First-principles data

r2SCAN meta-GGA predicts that Cr3Co3B8 [Pmm2] has a plasma frequency of 2.52 eV, a rms Fermi velocity of 2.23 ×10⁵ m/s, a resistivity times mean free path of 18.8 ×10⁻¹⁶ Ω m², a lowest plasma frequency of 1.62 eV, a highest plasma frequency of 2.89 eV and a resistivity times mean free path along best axis of 13.2 ×10⁻¹⁶ Ω m². r2SCAN meta-GGA predicts that BaPdAuGe2 [P4/nmm] has a plasma frequency of 4.48 eV, a rms Fermi velocity of 5.64 ×10⁵ m/s, a resistivity times mean free path of 14.9 ×10⁻¹⁶ Ω m², a lowest plasma frequency of 2.48 eV, a highest plasma frequency of 5.20 eV and a resistivity times mean free path along best axis of 11.3 ×10⁻¹⁶ Ω m². r²SCAN+rVV10 gives Sn8Sb3 [R-3m] a plasma frequency of 7.36 eV, a rms Fermi velocity of 10.9 ×10⁵ m/s, a resistivity times mean free path of 10.6 ×10⁻¹⁶ Ω m², a lowest plasma frequency of 7.26 eV, a highest plasma frequency of 7.40 eV and a resistivity times mean free path along best axis of 10.5 ×10⁻¹⁶ Ω m². r2SCAN meta-GGA predicts that Ni2HfGa [Fm-3m] has a plasma frequency of 4.44 eV, a rms Fermi velocity of 3.87 ×10⁵ m/s and a resistivity times mean free path of 10.1 ×10⁻¹⁶ Ω m².